Simulation summary

[r²SCAN] Zn4MnSe5 (P3m1): electron band mass = 0.17 m₀
[r²SCAN] Sc4Pt2Al (R-3m): intensity reflection coefficient at 450 nm = 37 %, intensity reflection coefficient at 550 nm = 42 %, intensity reflection coefficient at 633 nm = 47 %, intensity reflection coefficient at 650 nm = 47 %